Mg$_2$AsI in P3m1, under -0.75% of biaxial strain in the (0001) plane (on the ordered crystal's own axes) by vdW-DF-cx -> calculated largest E$_g$ near the Fermi energy 0.856 eV, calculated HOMO-LUMO gap 0.856 eV
Hf$_2$SnTe$_6$ in P-3m1 by PBE+D3(BJ) -> D(E) averaged from about 0.4 eV below to about 0.4 eV above E$_F$ 0.354 states/eV per atom
Ir$_4$Al$_3$Ga in Im-3m by r2SCAN+rVV10 -> energy relative to the composition-weighted average of IrGa and IrAl in their Pm-3m forms 7.688 meV per atom
Sb4SSe5, neutral S-on-Se antisite (site 1 of 3) in a sheet, 20-atom cell, from the pure elements by GGA-PBE (remark: doubtful: it includes the strain energy of another functional's geometry) -> ΔE$_f$ -0.06 eV
TaWN$_2$ (11-20) in P3m1, 9.1 Å film by GGA-PBE (remark: doubtful: it includes the strain energy of another functional's geometry) -> γ$_{surf}$ 1.12 J m-2
FeCo3 in Pm-3m, (111) surface, 6.0 Å film by vdW-DF-cx -> D(E) averaged from about 0.2 eV below to about 0.2 eV above E$_F$ 1.011 states/eV per atom, spin polarization near the Fermi level -65.68 %, largest local spin magnetic moment μ$_{spin}$ 2.698 Bohr magnetons
β-GaS in P6$_3$/mmc, atomically thin sheet, 2 layers by HSE06@PBE -> conduction band minimum below the vacuum level 3.63 eV
Ni$_2$GeSi (001) in P2$_1$/m, 17.3 Å film by DFT-LDA -> vacuum work function 4.70 eV
Mg6CuSb in Amm2 by r2SCAN+rVV10 -> D(E) averaged from about 0.4 eV below to about 0.4 eV above E$_F$ 0.309 states/eV per atom
RuPb$_2$ in P4$_2$/mnm by PET-OMAD-S (machine-learned potential) -> formation energy 0.31 eV per atom
GaAlAs$_2$ in P3m1, $\mathrm{Hg_{Al}}$ defect, under -0.8% of biaxial strain in the (0001) plane, 1 in 9 by GGA-PBEsol -> energy of substitution 1.77 eV
TiNbGe$_4$ (010) in Amm2, 5.6 Å film by GGA-PBE -> γ$_{surf}$ 1.44 J m-2